Calculated properties

With DFT (r2SCAN), we obtain for HfZrTi$_{2}$As$_{2}$ [I4mm] (at 2.5 GPa) a lattice parameter along the a axis of 3.741 Å, a length of lattice vector c of 14.73 Å, a mass density of 8.299 g/cm^3, a nearest-neighbor distance averaged over all atoms of 2.688 Å, a minimum first-shell distance around Hf of 2.743 Å and a d$_{max}$ from Hf to its first coordination shell of 2.817 Å.

With DFT (PBEsol), we obtain for ZnAl$_{4}$Sb$_{4}$S [R3m] a heat of formation of -0.22 eV/atom.

With PET-OMAD-S (machine-learned potential), we obtain for GaAlN$_{2}$ [Pmmn] (shear strain of +3% between the [010] and [001] directions) an energy relative to the unstrained structure of 5.947 meV/atom and a tangential stress of 7.208 GPa.

With HISS, we obtain for ZnRh$_{2}$NiC [P4/mmm] an elastic stiffness constant C$_{33}$ of 392.8 GPa, an elastic stiffness constant C$_{44}$ of 83.13 GPa, an isotropic Poisson ratio (VRH) of 0.308, a longitudinal sound velocity v$_{l}$ (polycrystalline) of 6.360 km s⁻¹, a speed of sound (shear waves, polycrystal) of 3.347 km s⁻¹ and a Θ$_{D}$ (elastic) of 490.6 K.

With DFT (r2SCAN), we obtain for TaTiVCu [Ama2] an electronic DOS in a window of about ±0.4 eV centered on the Fermi energy of 0.990 states/eV per atom, a maximum zone-centre vibrational frequency of the computational cell of 350.7 cm-1 and an alloy formation enthalpy from the P42/mmc parent compounds Ti$_{2}$VCu and Ta$_{2}$VCu of -15.66 meV/atom.

With DFT (PBEsol), we obtain for Ba$_{2}$NbSnO$_{6}$ [P4/mmm] a mean atomic volume of 14.1 Å³/atom.

With PET-OMAD-S (machine-learned potential), we obtain for AgAuAl$_{2}$ [P4mm] a maximum zone-centre vibrational frequency of the computational cell of 324.1 cm-1.

With rMS-RPBEl, we obtain for ZrMoZn$_{4}$ [F-43m] (under biaxial strain of +1% in the (111) plane) an electronic DOS in a window of about ±0.2 eV centered on the Fermi energy of 0.464 states/eV per atom, an energy relative to the unstrained structure of 1.638 meV/atom and an average in-plane stress (σ$_{xx}$ + σ$_{yy}$)/2 (tensile > 0) of 2.551 GPa.

With PET-OMAD-S (machine-learned potential), we obtain for Mg$_{4}$Hg$_{2}$TeS$_{5}$ [P1] an isotropic shear modulus μ (Hill approximation) of 15.17 GPa, an aggregate Young's modulus Y (VRH) of 41.48 GPa, a maximum zone-centre vibrational frequency of the computational cell of 356.9 cm-1, an alloy formation enthalpy from the Cc parent compounds Mg$_{2}$HgTe$_{3}$ and Mg$_{2}$HgS$_{3}$ of 25.07 meV/atom, an isotropic Poisson ratio (VRH) of 0.367 and a longitudinal sound velocity v$_{l}$ (polycrystalline) of 4.061 km s⁻¹.

Calculations on CaZnO$_{2}$ [P3$_{1}$21] with HISS yield an elastic stiffness constant C$_{13}$ of 78.34 GPa, an elastic stiffness constant C$_{33}$ of 162.2 GPa, an elastic stiffness constant C$_{44}$ of 32.52 GPa, an isotropic Poisson ratio (VRH) of 0.407, a longitudinal sound velocity v$_{l}$ (polycrystalline) of 5.975 km s⁻¹ and a speed of sound (shear waves, polycrystal) of 2.368 km s⁻¹.

With DD-r²SCANH, we obtain for SrSiO3 [Pm-3m] a calculated band gap E$_{g}$ of 6.40 eV.

With hybrid DFT (HSE06), we obtain for Zr$_{3}$Nb$_{2}$MoN$_{6}$ [P3m1] a calculated band gap E$_{g}$ of 0.00 eV.